Calculated properties

Calculations on RbUOS2 (P21/m) with r2SCAN+rVV10 yield a quadrupole coupling size (O) of 0.568 MHz and a highest NQR line (O) of 0.167 MHz. With r2SCAN+rVV10, we obtain for Ca4AsTe2Cl (P2/m) a mean Bader basin volume (Ca) of 14.7 Å³, a mean Bader basin volume (As) of 43.3 Å³, a mean Bader basin volume (Te) of 47.4 Å³ and a mean Bader basin volume (Cl) of 34.0 Å³. With r2SCAN+rVV10, we obtain for BaAs2P (C2/m) an energy above hull of 11 meV/atom, a cohesive energy of 3.78 eV/atom and a density of 4.95 g/cm³. Calculations on Fe4P3 (C2/m) with r2SCAN yield an electrons per atom (filled shells, Fe 3d) of 6.9, a band centre from the Fermi level (filled shells, Fe 3d) of -2.80 eV, an electrons per atom (filled shells, P 3p) of 3.7 and a band centre from the Fermi level (filled shells, P 3p) of -5.35 eV.